With DFT (r2SCAN), we obtain for La6Ru2Au in C2/m a C44 of 22.4 GPa, a C55 of 17.6 GPa, a C66 of 12.4 GPa, a C15 of 3.7 GPa, a C25 of 0.6 GPa and a C35 of 2.4 GPa. Calculations on Pd8MnMg2 in C2/m with DFT (r2SCAN) yield a C46 of -0.7 GPa. With DFT (r2SCAN), we obtain for MgRb3H5 in I4/mcm a C11 of 24.5 GPa, a C12 of 6.2 GPa, a C13 of 9.6 GPa, a C33 of 28.2 GPa, a C44 of 12.3 GPa and a C66 of 9.9 GPa. Calculations on BaGeS3 in P21/c with r2SCAN+rVV10 yield a C11 of 65.2 GPa, a C12 of 20.1 GPa, a C13 of 25.7 GPa, a C22 of 85.7 GPa, a C23 of 20.9 GPa and a C33 of 58.6 GPa.